Task: estimate the r2SCAN+rVV10 result for Rb2NaInP2 [No. 72].
Answer: Bader volume averaged over Rb sites 30.4 Å^3, Bader volume averaged over Na sites 9.8 Å^3, Bader volume averaged over In sites 20.6 Å^3 and Bader volume averaged over P sites 40.3 Å^3

Q: What does r2SCAN+rVV10 give for CdCl2-type CdBr2 [No. 166]?
A: The Bader volume averaged over Cd sites is 16.8 Å^3 and the Bader volume averaged over Br sites is 34.6 Å^3.

Q: What does r2SCAN+rVV10 give for PoCl [No. 12]?
A: The Bader volume averaged over Po sites is 31.2 Å^3 and the Bader volume averaged over Cl sites is 29.9 Å^3.

Q: What does r²SCAN give for MnPt3 [No. 194]?
A: The Bader volume averaged over Mn sites is 9.6 Å^3 and the Bader volume averaged over Pt sites is 16.9 Å^3.